Computed values

HfZrSbAs (P6̄m2, hexagonal), neutral V_Hf, supercell size: 32 atoms / rVV10 / average DOS within approximately ±0.4 eV of the Fermi level 0.450 states/eV per atom
L10 CoNi (P4/mmm, tetragonal), neutral V_Co, supercell size: 32 atoms / N12 / average DOS within approximately ±0.4 eV of the Fermi level 1.248 states/eV per atom / near-EF spin polarization -67.89 % / total spin magnetic moment of the cell 33.25 Bohr magnetons / highest spin magnetic moment among all atomic sites 1.630 Bohr magnetons
PdZnIn₄ (P4/mmm, tetragonal) / PET-OMat-S (machine-learned potential) / single-crystal elastic constant C44 21.34 GPa / VRH Poisson's ratio 0.318 / polycrystalline P-wave velocity 3.113 km s⁻¹ / vt (polycrystal) 1.608 km s⁻¹ / θD from elastic constants 187.0 K
rhombohedral Al₄C₃, Li_Al (site 2 of 2), substitution level 1/16 / GAM (remark: doubtful: the moment doesn't fit the electron count, so bands are partly filled on this k-mesh) / total spin magnetic moment of the cell 0.775 Bohr magnetons / highest spin magnetic moment among all atomic sites 0.204 Bohr magnetons
NbTi3O8 (Cm), neutral Ti vacancy (site 1 of 3), 36-atom cell, from the pure elements / r2SCAN+D3(BJ)-ATM / defect formation enthalpy ΔHf 7.1 eV
Cd₄Zn₆Se₃STe₆ (Cm, monoclinic) / r2SCAN meta-GGA / avg. distance from S to its 4 NNs 2.526 Å / avg. distance from Se to its 4 NNs 2.605 Å
ordered ZnS₀.₇₅Te₀.₂₅ (Amm2, orthorhombic), Bi_Te, substitution level 1/4 / SevenNet-l3i5 (machine-learned potential) / energy of substitution 1.9 eV
Mg₃Ru (I4/mmm, tetragonal) / DFT (PBEsol) / enthalpy of formation 0.1 eV/atom
VPO₄F (C2/c, monoclinic), neutral Vac_V, supercell size: 28 atoms / DFT (PBEsol) / total spin magnetic moment of the cell 1 Bohr magnetons / highest spin magnetic moment among all atomic sites 0.223 Bohr magnetons
In₂Au₂Sn(010) (P2₁/m, monoclinic), thickness t = 9.4 Å / HSE06 hybrid DFT (remark: doubtful: it includes the strain energy of another functional's geometry) / surface energy γ 0.6 J/m^2
PtGe₂(110) (Pnnm, orthorhombic), thickness t = 8.5 Å / HSEsol / workfunction 4.4 eV
Zr4C3P (R-3m) / MACE-MPA-0 (machine-learned potential) (remark: without LO-TO splitting) / ω_max(Γ) 608 cm^-1
RbInSeS (P2/m, monoclinic) / DFT (PBEsol) / hole effective mass mh* harmonically averaged over directions 0.644 m_e / ΔH_mix relative to RbInS₂ (R3̄m) and RbInSe₂ (R3̄m) 13.47 meV per atom
ordered Sr₀.₅Ca₀.₅S (I4₁/amd, tetragonal) / r2SCAN meta-GGA / V/N 25 Å^3/atom
Ni3Cu2Al3 (P-1) / r2SCAN meta-GGA / V/N 12 Å^3/atom
ordered Ge₀.₂₅Si₀.₇₅ (Pmmn, orthorhombic), neutral Si_Ge, silicon-rich, 32 atoms/cell / HSE06 hybrid DFT (remark: doubtful: it includes the strain energy of another functional's geometry) / defect formation enthalpy ΔHf 0.0 eV
La₃AuAl₃Si₂(101̄0) (P6̄2m, hexagonal), thickness t = 18.7 Å / HSE06 hybrid DFT / computed band gap 0.0 eV
In₆GaP₄As₃ (Cm, monoclinic), Ge_As (next to 4 In), substitution level 1/9 / r2SCAN+SOC (remark: doubtful: it includes the strain energy of another functional's geometry) / energy of substitution 1.5 eV
ScZrBi, (001) surface slab, around 8 Å in thickness, indices relative to the ordered structure's axes, outermost Sc exchanged for Hf / r2SCAN meta-GGA / workfunction 3.5 eV
hexagonal MnCoGe (P63/mmc) / PBEsol+DMFT / long-time d-shell moment in the paramagnet (maximum over sites) 3.143 Bohr magnetons / maximum instantaneous local moment of a d shell 3.383 Bohr magnetons
Mo3WS4Se4 (Pm) / B3PW91 / median of the optical transition energies 5.207 eV
Hf₂Pt₂AlSb (Fdd2, orthorhombic), Ta_Hf, substitution level 1/8 / DFT (PBEsol) / computed largest eigenvalue gap in the neighborhood of the Fermi level 1.059 eV / computed energy of the lowest unoccupied state relative to the highest occupied state 0.000 eV
BaMg₂Ag₂Ga₂ (R3̄m, rhombohedral) / optPBE-vdW (remark: doubtful: it includes the strain energy of another functional's geometry) / enthalpy of formation -0.3 eV/atom
ThFe₂Si₂(100) (I4/mmm, tetragonal), thickness t = 8.0 Å / DFT (PBEsol) / average DOS within approximately ±0.2 eV of the Fermi level 1.038 states/eV per atom
ordered Hf₀.₅Ti₀.₅S₂ (C2/m, monoclinic), ultrathin sheet, layer count 1 / HSE06+D3 / cleaving energy 0.3 J/m^2
RhNiCuGa(110) (F4̄3m, cubic), thickness t = 10.2 Å / r2SCAN meta-GGA / surface energy γ 1.9 J/m^2
LuVO₄ (C2/c, monoclinic), La_Lu, substitution level 1/4 / r2SCAN meta-GGA / cell length a 7.132 Å / unit-cell parameter b 11.23 Å / c-axis lattice parameter 5.044 Å / average distance from the dopant site to its 8 nearest neighbors 2.460 Å / relative variation of the volume per atom 4.335 %
WMoSSe2Te (P3m1), neutral Se-on-Te antisite (site 1 of 2), 48-atom cell, from the pure elements / HSE06+D3(BJ) (remark: doubtful: it includes the strain energy of another functional's geometry) / defect formation enthalpy ΔHf -0.8 eV
ordered MgSe₀.₅Te₀.₅ (P4/mmm, tetragonal) / DFT (PBEsol) / enthalpy of formation -1.0 eV/atom
Au₃GeSb (P1̄, triclinic) / r2SCAN meta-GGA (remark: doubtful) / lowest zone-centre optic mode frequency (negative when imaginary) 24.22 cm^-1
MgCd₂Hg₂Te₅(010) (Imm2, orthorhombic), thickness t = 9.2 Å / SCAN+rVV10 / valence band maximum below the vacuum level 5.3 eV
Mg₇Y₃Ru (P6₃/mmc, hexagonal), Ni_Ru, substitution level 1/4 / DFT (PBEsol) / energy of substitution 0.2 eV